compound & case & method & lattice constant (fixed at the lone layer's) [Å] \\
\hline
bilayer of GaSe-type In2SeTe (Se-In-In-Te from the bottom) sliding from AbbA BccB to AbbA CaaC stacking & site letters run upward through the stack, cations lowercase and anions uppercase & r2SCAN+rVV10 & 4.154 \\